DFT results

- monoclinic aluminum gallium antimonide (Al5GaSb6) (space group Cm), (010)-oriented surface, 19.8-Å-thick slab: r2SCAN ionisation energy 4.99 eV
- (11-20)-oriented rhombohedral Hf4C3N surface (space group R-3m), 4.9-Å-thick slab: PBEsol density of states within about 0.2 eV of the Fermi energy 0.476 states/eV per atom
- (100)-oriented gamma-MoNi3 surface, 8.4-Å-thick slab: r2SCAN (remark: doubtful: it includes the strain energy of another functional's geometry) surface energy γ 2.48 J/m^2
- (100)-oriented tetragonal intermetallic NaZn2Ga2 surface (space group I4/mmm), 4.0-Å-thick slab: LDA density of states within about 0.2 eV of the Fermi energy 0.429 states/eV per atom
- tetragonal hafnium tantalum carbide (HfTa2C3) (space group I4/mmm): r2SCAN density of states within about 0.4 eV of the Fermi energy 0.277 states/eV per atom
- GeCS4 (space group I-4), Al substituting for Ge, 1 in 5: LDA substitution energy E_sub -0.89 eV
- monoclinic ordered W0.5Mo0.5Si2 (space group C2/m): RPBE ΔEf -0.37 eV per atom
- hexagonal magnesium cadmium zinc telluride (MgCdZnTe3) (space group P63mc), (10-10)-oriented surface, 11.6-Å-thick slab: PBE (remark: doubtful: it includes the strain energy of another functional's geometry) surface energy γ 0.19 J/m^2